Calculated properties

When nickel on the arsenic site in AsCsSe2 (Pbca) is calculated with r²SCAN+rVV10 with HSE06 band edges, the emission linewidth at 300 K for electron capture by the 0 charge state is 0.31 eV.
We ran r²SCAN with HSE06 band edges on the mercury vacancy in HgMg2S4Zn (I-42m) and found that its emission linewidth at 300 K for electron capture by the -1 charge state is 0.42 eV.
We ran r²SCAN+rVV10 with HSE06 band edges on germanium on the arsenic site in leiteite (As2O4Zn) (4e site (0.01, 0.73, 0.09)) and found that its emission linewidth at 300 K for electron capture by the 0 charge state is 0.62 eV.
We ran r²SCAN with HSE06 band edges on chlorine on the oxygen site in cubic O8W2Zr (P2_13) (4a site at (0.48, 0.48, 0.48)) (remark: further charges may be stable) and found that its FWHM at 300 K of the luminescence from hole capture by a centre of charge 0 is 0.68 eV.